{"formula": "amorphous InGaZnO4 of low density (5.53 g/cm³)", "case": "O atom (bonded to 1 In, 1 Ga and 1 Zn; 3.71 Å from the defect) at an O vacancy holding two H (charge +2; as one H on metal and a hydroxyl; the missing O was bonded to 2 In, 1 Ga and 1 Zn; nearest metals Ga at 1.7 Å, Zn at 2.0 Å, In at 2.6 Å, In at 2.9 Å and Ga at 3.1 Å)", "xc": "DFT (r2SCAN)", "remark": "not checked against measurements; a learned potential made the glass; without the cell's charged background, about 0.2 eV higher per unit of positive charge; with the core hole its sign may differ", "initial-state O 1s binding-energy shift (relative to its element's mean in the defect-free film) [eV]": -0.15, "initial-state O 1s binding-energy shift (relative to the same atom without the defect) [eV]": 0.04}